Calculations on a defect pair of N on the S site and Ti on the Mo site in 2H-molybdenum disulfide (2H polytype, at the measured lattice, charge -1, atom: Ti with 1 N at 1.97 Å and 5 S at 2.43 to 2.49 Å, part of the defect) with HSE06 ΔSCF on r2SCAN geometries (remark: such values missed their lab check, which had only other elements) yield a Ti 2p binding energy minus that of titanium substituting for molybdenum in charge state -2 of 0.74 eV.